Formula & Space group & Functional & Remark & Energy relative to the composition-weighted average of MgGeO$_3$ and MgSiO$_3$ in their R$\bar{3}$ forms [meV/atom] \\
\hline
rhombohedral Mg$_2$SiGeO$_6$ & R3, rhombohedral & PBEsol & doubtful: it includes the strain energy of another functional's geometry & 5.202 \\